Mn2FeNi (110) [P4/mmm], 4.0 Å thick by r²SCAN (remark: doubtful: it includes the strain energy of another functional's geometry) -> surface formation energy 1.84 J m⁻²
K2PtC2 (11-20) [P-3m1], 10.4 Å thick by PET-MAD-S 1.6 (machine-learned potential) -> surface formation energy 0.42 J m⁻²
InGa2Sb2Bi (11-20) [P3m1], 4.5 Å thick by PBEsol -> surface formation energy 0.38 J m⁻²
IrMoO5 (010) [Amm2], 9.9 Å thick by r²SCAN (remark: doubtful: it includes the strain energy of another functional's geometry) -> surface formation energy 0.87 J m⁻²
hcp cobalt (0001), 10.1 Å thick by PBE -> surface formation energy 2.16 J m⁻² [experiment: Co (β (HCP), P63/mmc): mean surface energy 2.1 J/m²]
ordered Hf0.5Zr0.5C (11-20) [P-6m2], 8.3 Å thick by PW91 (remark: doubtful: it includes the strain energy of another functional's geometry) -> surface formation energy 3.48 J m⁻²
ordered GaAs0.8Sb0.2 (11-20) [R3m], 8.3 Å thick by PET-MAD-S 1.6+D3(BJ) (machine-learned potential) -> surface formation energy 0.76 J m⁻²
Cs2SnCl6 [Fm-3m], (111) surface, 5.8 Å film by revPBE (remark: doubtful: it includes the strain energy of another functional's geometry) -> surface formation energy -0.05 J m⁻²
ordered Mg0.25Zn0.75O (010) [Cm], 4.9 Å thick by rigid-ion Morse (force field) -> surface formation energy 1.27 J m⁻²
CoPdSi2 (010) [P2_1/m], 9.9 Å thick by AM05 (remark: doubtful: it includes the strain energy of another functional's geometry) -> surface formation energy 1.92 J m⁻²
MgSc2V2Cd (100) [Cmmm], 5.7 Å thick by PET-OMat-S (machine-learned potential) -> surface formation energy 1.15 J m⁻²
Sb2Te3 [Immm], (010) surface, 12.5 Å film by PET-OMat-S (machine-learned potential) -> surface formation energy 0.14 J m⁻²